| formula | case | theory | remark | result |
|---|---|---|---|---|
| H-Ge(111) surface with each top Ge atom singly terminated | etch step (*Ge)SiF3 + HF(g) → *GeH + SiF4(g) (HF breaking the last Si-Ge back bond), 1.25 nm² surface cell | HSE06-D3(BJ)//r2SCAN+rVV10 | its k-points omit Γ, so the gap may be too wide | theoretical thin-slab bandgap (before the etch step, surface states included) 1.82 eV; vacuum-aligned HOMO level of the starting slab -5.27 eV; lowest unoccupied orbital energy of the initial slab on the absolute vacuum scale -3.45 eV; theoretical electronic gap of the thin slab model at the TS geometry, counting surface states 1.83 eV; theoretical band gap Eg of the thin slab after reaction (surface states included, any gas-phase product removed) 1.82 eV; E_HOMO − E_vac of the slab (after the step, any gaseous product desorbed) -4.87 eV |
| Si(110), with one H on each top Si atom | etch step (*Si)(*SiH)2SiH + Cl2(g) → (*SiH)2SiHCl + *SiCl (Cl2 breaking the Si-Si back bond), 1.25 nm² cell | HSE06-D3(BJ)//r2SCAN+rVV10 | its k-points omit Γ, so the gap may be too wide | theoretical thin-slab bandgap (before the etch step, surface states included) 2.51 eV; vacuum-aligned HOMO level of the starting slab -5.54 eV; lowest unoccupied orbital energy of the initial slab on the absolute vacuum scale -3.03 eV; theoretical band gap Eg of the thin slab after reaction (surface states included, any gas-phase product removed) 2.53 eV; E_HOMO − E_vac of the slab (after the step, any gaseous product desorbed) -5.90 eV; vacuum-aligned lowest unoccupied level of the product slab, free of gaseous products -3.36 eV |
| α-cristobalite SiO₂(101) surface with 4.9 single silanols/nm² | etch step (*O)Si(CH3)3 + HF(g) + H2O(g) → *OH + H2O(g) + SiF(CH3)3(g) (HF breaking the last Si-O back bond, with H2O as the proton's relay), 1.63 nm² surface cell | HSE06-D3(BJ)//r2SCAN+rVV10 | - | theoretical thin-slab bandgap (before the etch step, surface states included) 6.76 eV; vacuum-aligned HOMO level of the starting slab -7.98 eV; lowest unoccupied orbital energy of the initial slab on the absolute vacuum scale -1.21 eV; theoretical electronic gap of the thin slab model at the TS geometry, counting surface states 5.45 eV; theoretical band gap Eg of the thin slab after reaction (surface states included, any gas-phase product removed) 7.76 eV; E_HOMO − E_vac of the slab (after the step, any gaseous product desorbed) -9.22 eV |